Crystal, Symmetry, Case, Functional, Remark, Result, lab value
Zr5Te6, No. 164, "La(Zr) center (site 1 of 4), 1 in every 15 substituted", DFT (LDA), -, DOS near EF (about ±0.4 eV) 0.672 states/eV per atom, -
TiTaPt2Al4, Pmm2, -, DFT (r2SCAN), -, DOS near EF (about ±0.4 eV) 0.625 states/eV per atom, -
Sr8RhAu2, No. 12, "Ag(Au) center, 1 in every 6 substituted", hybrid DFT (HSE06), -, ΔE_sub 1.08 eV, -
Ga4AsSb3, P-4m2, "neutral As interstitial, 32-atom cell, from the pure elements", DFT (LDA), -, formation energy E_f 2.61 eV, -
Li2MgSnSe4, Pc, -, DFT (LDA), doubtful: it includes the strain energy of another functional's geometry, formation energy -0.92 eV atom⁻¹, -
Pt5Ag6, C2/m, -, HSE12, -, calculated Eg 0.00 eV, -
Nb6PtGa, No. 139, "(1 0 0)-oriented surface, film thickness 7.1 Å", HSE12s, doubtful: it includes the strain energy of another functional's geometry, surface energy per unit area 2.25 J/m², -
Ti8AgAuGa6, I4/mmm, -, DFT (r2SCAN), -, DOS near EF (about ±0.4 eV) 0.754 states/eV per atom; Ti4AuGa3–Ti4AgGa3 mixing energy (P4/mmm endmembers as reference) -5.441 meV atom⁻¹, -
Hf2Ru6B, Fm-3m, "Cl substituting for B, 1 in 4", DFT (r2SCAN), -, DOS near EF (about ±0.4 eV) 0.894 states/eV per atom, -
Sr2CaAu2, No. 127, "(1 0 0)-oriented surface, film thickness 12.1 Å", hybrid DFT (HSE06), -, calculated Eg 0.00 eV, -
orthorhombic-I HfO2, Pbca, "(010) surface, 5.0 Å film", GW (G₀W₀@PBEsol), -, calculated Eg 5.94 eV, bulk HfO2 (phase not stated): band gap = 5.8 eV (approximate value)
ScGe2TaO8, No. 82, "Mo(Ta) center, 1 in every 4 substituted", hybrid DFT (HSE06), -, calculated largest eigenvalue gap in the neighborhood of the Fermi level 2.793 eV; calculated energy separation between the highest filled and lowest empty states 2.793 eV; net spin magnetization integrated over the cell 1 Bohr magnetons; maximum site-projected spin moment 0.693 Bohr magnetons, -
La4SbSe2S, No. 74, "neutral Vac(La) center (next to 2 S, 1 Sb and 3 Se), supercell size: 32 atoms", DFT (PBEsol), -, DOS near EF (about ±0.4 eV) 0.466 states/eV per atom, -
YAuBi2, No. 123, "Pb(Bi) center, 1 in every 16 substituted", hybrid DFT (HSE06), "doubtful: the cells may differ in a second way, such as a distortion that only some of them made, so their differences needn't come from the stated change", ΔE_sub 0.05 eV, -
Hf3C2Sn, No. 194, "Cd(Sn) center, 1 in every 6 substituted", HISS, -, DOS near EF (about ±0.4 eV) 0.192 states/eV per atom, -
BaPtBi, No. 187, "neutral Vac(Pt) center, supercell size: 24 atoms", DFT (r2SCAN), -, mean outward relaxation of the nearest neighbours around the defect -0.001 Å; largest host-atom relaxation distance 0.042 Å, -
Sr3Ir4Ga4, No. 121, "Ge(Ga) center, 1 in every 12 substituted", hybrid DFT (HSE06), -, ΔE_sub -0.26 eV, -
Fe3Pt2Pd, P4/mmm, "(110) surface, 7.6 Å film", hybrid DFT (HSE06), -, DOS near EF (about ±0.2 eV) 0.299 states/eV per atom; near-EF spin polarization -38.01 %; maximum site-projected spin moment 3.520 Bohr magnetons, -
In3Ga3PAs5, No. 6, "neutral Vac(As) center (site 2 of 5), supercell size: 24 atoms", TASK, -, calculated largest eigenvalue gap in the neighborhood of the Fermi level 0.328 eV; calculated energy separation between the highest filled and lowest empty states 0.000 eV, -
HfTiSi2O8, No. 71, -, DFT (LDA), doubtful: it includes the strain energy of another functional's geometry, formation energy -3.31 eV atom⁻¹, -
ZrCo2As2, No. 129, -, MS0, -, DOS near EF (about ±0.2 eV) 0.334 states/eV per atom; near-EF spin polarization 19.17 %; maximum site-projected spin moment 0.829 Bohr magnetons, -
Ag2CO3, No. 11, "Sn(Ag) center, 1 in every 12 substituted", hybrid DFT (HSE06), doubtful: it relaxed to a cell whose proportions differ from the given one's by over 8%, calculated largest eigenvalue gap in the neighborhood of the Fermi level 1.711 eV; calculated energy separation between the highest filled and lowest empty states 0.000 eV, "undoped Ag2CO3 (monoclinic, P21/m): band gap = 2.5 eV"
NbCl2BrI, No. 71, -, BEEF-vdW, -, calculated largest eigenvalue gap in the neighborhood of the Fermi level 1.035 eV; calculated energy separation between the highest filled and lowest empty states 1.035 eV, -
Sn5As4P, I4/mmm, "(100) surface, 8.0 Å film", DFT (r2SCAN), -, surface energy per unit area 0.48 J/m², -
ScFe5Ga7, No. 44, "neutral Fe(Ga) center (next to 5 Fe, 5 Ga and 2 Sc), 26-site supercell, all Δμ = 0 relative to the elemental phases", DFT (PBEsol), doubtful: it relaxed to a cell whose proportions differ from the given one's by over 8%, formation energy E_f 0.35 eV, -
HfRhCuAl, F-43m, "Nb substituting for Hf, 1 in 8", SG4, -, DOS near EF (about ±0.4 eV) 0.568 states/eV per atom, -
Y6AsS5, C2/m, -, HISS, -, DOS near EF (about ±0.4 eV) 0.341 states/eV per atom, -
MgHg3Te4, No. 160, "(11-20)-oriented surface, film thickness 4.6 Å", PBEsol+D3(BJ), -, "calculated direct gap Eg,dir 1.946 eV", -
NbAuAl, P63/mmc, -, DFT (PBEsol), -, lowest optical phonon frequency at Γ (imaginary shown as negative) 70.70 1/cm, -
BaZnP2O7, No. 2, "Sr(Ba) center, 1 in every 4 substituted", hybrid DFT (HSE06), doubtful: the cell isn't fully relaxed, calculated largest eigenvalue gap in the neighborhood of the Fermi level 6.426 eV; calculated energy separation between the highest filled and lowest empty states 6.426 eV, -
Pd4AuIn, No. 12, "(0 1 0)-oriented surface, film thickness 5.9 Å", DFT (r2SCAN), -, surface energy per unit area 1.57 J/m², -
β-ZnMoO4, -, "Ag(Zn) center, 1 in every 4 substituted", hybrid DFT (HSE06), doubtful: this method may have relaxed the cell to another structure than the given one, calculated largest eigenvalue gap in the neighborhood of the Fermi level 1.459 eV; calculated energy separation between the highest filled and lowest empty states 1.459 eV, "undoped ZnMoO4 (wolframite, P2/c): band gap = 3.22 eV"